Simulation summary

r²SCAN gives a (010) slab of Ti3V2C5 (roughly 8 Å in thickness, outermost Ti sites occupied by Cr) a density of states within about 0.2 eV of the Fermi level of 0.448 states/eV per atom and a spin polarisation near the Fermi level of 44.90 %. HSE06 predicts that V(Te)^0 in InGa2Te4 in I-4, No. 82 (35-atom host supercell, chemical potentials taken from the elemental phases) (remark: doubtful: it includes the strain energy of another functional's geometry) has a formation energy of -1.51 eV. r²SCAN gives Au(Ag) in Zr2Ag in I4/mmm, No. 139 (1 in every 9 substituted) a substitution energy of -1.11 eV. GGA-PBEsol gives a neutral Ge vacancy (site 3 of 3) in Si5Ge3Sn2 in Imm2 (30-atom cell, from the pure elements) a formation energy of 3.04 eV.